Task: estimate the RPBE//rev-vdW-DF2 result for HCHO(a) → HCO(a) + H(a) on the Ir(211) facet.
Answer: E_TS − E_IS, with the adsorbed reactant as initial state 0.20 eV and apparent activation energy relative to the gas-phase reactant -1.00 eV

Q: What does HSE06//r²SCAN+rVV10 give for α-quartz SiO2(0001) with 9.7 geminal silanols per nm², after adsorbing 2.8 HCl per nm² (1.44 nm² cell)?
A: The shift of the vacuum level from the unmodified surface, relative to the potential deep in the slab is 0.48 eV.

Q: What does r²SCAN+rVV10 give for a free-standing ZrO2 slab (parent phase: non-polar orthorhombic Pbcn, orientation: (010), cation layers: 5) (Miller indices referred to a 5.0 × 5.6 × 5.2 Å cell, clean surface) (remark: not checked against measurements; the Pbcn crystal isn't quite a minimum; it may have no barrier to the lower form; only metastable)?
A: The avg. O bond length (O CN = 2, higher-E_vac side) is 2.01 Å, the mean QTAIM charge of O coordinated by 2 cations at the surface with the higher vacuum level is -1.27 e, the avg. O bond length (O CN = 3, higher-E_vac side) is 2.05 Å and the mean QTAIM charge of O coordinated by 3 cations at the surface with the higher vacuum level is -1.29 e.

Task: estimate the r²SCAN molecular dynamics result for the recoil ejection of OH from the surface of OH/NH-terminated β-Si3N4(0001) (6.0 and 6.0 nm⁻², respectively) (kick along the outward normal to the group OH as a whole, which has 1 O-Si bond to the surface and whose O is outermost, 1.50 nm² cell at 0 K, one trajectory after a recoil of 7.048 eV).
Answer: maximum displacement magnitude among slab atoms when the OH has just cleared the surface 0.22 Å

Task: estimate the optB86b-vdW on r²SCAN geometries result for dissolved Ti in CoSi2 (space group Fm-3m) (rich limits set by the pure elements or spontaneous vacancies, ignoring other compounds) (remark: the same calculation in r2SCAN missed its lab check; this route is in doubt).
Answer: equilibrium activation energy for diffusion by the Co vacancy mechanism, relative to its most stable site (Co-rich limit) 6.51 eV and Si-rich equilibrium activation enthalpy of diffusion via V_Co, with its most stable site as the zero of energy 3.83 eV

Task: estimate the B3LYP-D4/C-PCM result for the first transition state in the aqueous cleavage of the Si-O bond of SiH-O at a corner of the cage Si4O6, whose other corners bear H (a cluster model of hydrogen silsesquioxane) by H3PO4 (3 further explicit waters, etchant at 1 mol/L, associative path; at this point: Si-O forms).
Answer: interatomic distance r(Si-O) for the bond to the departing group 1.673 Å, imaginary frequency magnitude 72 1/cm, length of the forming Si–O bond 2.180 Å and ∠(incoming group···central atom–leaving group) 84 deg

Task: estimate the PBEsol on HSE06 geometries result for vanadium in an interstitial position in silicon-I (charge 0, spin 5/2, about Td symmetry, nucleus: Si with 4 Si at 2.35 to 2.36 Å, 8.18 Å from the atom with the most spin, mean of 12 alike) (remark: the ground state is unsure; the isotropic part lacks core polarization).
Answer: isotropic hyperfine interaction with the ²⁹Si nucleus -1.72 MHz and b(²⁹Si) (A∥ = a + 2b) -0.13 MHz

Task: estimate the HSE06 on r²SCAN geometries result for an In atom (bonded to 5 O; 3.88 Å from the defect) at an O vacancy holding two H (charge +2; as one H on metal and a hydroxyl; the missing O was bonded to 3 In and 1 Zn; nearest metals In at 2.0 Å, Zn at 2.1 Å, In at 2.3 Å, In at 2.7 Å and Ga at 3.1 Å) in In-Ga-Zn oxide (amorphous, 4:2:3 metal atomic ratio) (remark: such values missed their lab check, which had only other elements; a learned potential made the glass).
Answer: ¹¹⁵In quadrupolar coupling constant C_Q -249 MHz

Q: What does GGA-PBEsol give for tantalum diffusing interstitially in wurtzite gallium(III) nitride (path: the lowest for long-range travel within one plane, charge +2) (remark: not checked against measurements)?
A: The barrier height for migration is 1.04 eV.

Task: estimate the HISS result for interstitial C in β-Ga2O3 (space group C2/m) (net spin 0 μB at charge 0 and 1 μB at charge -1, in a metastable form at charge 0) (remark: this method missed its lab check).
Answer: acceptor level (−/0) above E_v 4.42 eV and acceptor level (−/0) below E_c 0.97 eV

Task: estimate the RPBE on rescaled r²SCAN geometries result for a free-standing 0.75 nm thick (101) film of dimolybdenum nitride (space group I41/amd) (12-atomic-layer slab, Mo-terminated on both sides, unrelaxed spacing of 0.94 Å to the subsurface Mo/N layer, T = 300 K, transport along [1-1-1]) (remark: not checked against measurements).
Answer: ballistic conductance normalised to width 5.39 G₀/nm, ballistic conductance per unit area 0.553 ×10¹⁵ S/m², per-area ballistic conductance ratio (G/A)/(G/A)_bulk 0.619 and σ/σ_bulk in the constant relaxation time approximation with τ = τ_bulk 0.364

Task: estimate the RPBE on r²SCAN+rVV10 geometries result for one Ru adatom on free-standing monolayer 1H-MoS2 with a 21.8° pentagon-heptagon tilt boundary containing Mo-Mo bonds (remark: not checked against measurements; assumes that the spin changes freely; leaving the opening costs more).
Answer: activation energy for penetration of the sheet from the site where it lands 1.17 eV

Q: What does r²SCAN-D4//ωB97X-D3(BJ) give for the gas-phase dissociative ionization e⁻ + ZrF3(NMe2) → ZrF3 + NMe2⁺ + 2 e⁻ (remark: not checked against measurements; a ground state's spin is unsure; the ion is taken intact, though it has a lower isomer)?
A: The thermodynamic energy threshold E_thr at 0 K is 12.29 eV.

Task: estimate the harmonic transition-state theory on r²SCAN+rVV10//rev-vdW-DF2 result for the decomposition of chemisorbed or physisorbed HCN to surface-bound CN and H on Al/Rh-terminated RhAl(110) (remark: the same calculation in rev-vdW-DF2 missed its lab check on barriers).
Answer: log10 of the forward rate constant in s⁻¹ at 200 °C 5.9, log10 of the forward rate constant in s⁻¹ at 300 °C 7.4, log10 of the forward rate constant in s⁻¹ at 400 °C 8.5, 300 °C reverse rate constant per site at unit coverages, log10(k/s⁻¹) 3.8 and log10 of the reactive sticking probability at 300 °C 0.0

Task: estimate the r²SCAN+rVV10 result for a parallel bilayer of InSe with its upper layer shifted 1/6 of the cell's long diagonal from AbbA AbbA stacking (under a vertical pressure of 1 GPa, sites lettered from the bottom, anions in capitals, AbbA BccB is at 1/3) (remark: not checked against measurements).
Answer: energy (enthalpy) relative to AbbA BccB stacking 90.79 meV per unit cell, interlayer spacing d (between the facing atomic planes) 3.336 Å and ΔV (top vacuum − bottom vacuum) 0.9 mV

Task: estimate the RPBE on rescaled PBEsol geometries result for a free-standing 1.22 nm thick (111) film of cobalt aluminide (space group Pm-3m) (15 atomic planes, both outermost planes Al, [1-21] transport at 300 K) (remark: not checked against measurements).
Answer: ballistic conductance normalised to width 8.11 G₀/nm, ballistic conductance per unit area 0.505 ×10¹⁵ S/m², per-area ballistic conductance ratio (G/A)/(G/A)_bulk 1.18 and σ/σ_bulk in the constant relaxation time approximation with τ = τ_bulk 0.969